First-principles data

Formula  System  Method  Remark  Segregation energy from its most stable site in bulk Rh (negative if bound) (most stable site) [eV]
H at the Σ5 (210)[001] symmetric tilt grain boundary in fcc Rh  1.24 solute atoms per nm²  RPBE  the same calculation in r2SCAN missed its lab check  -0.39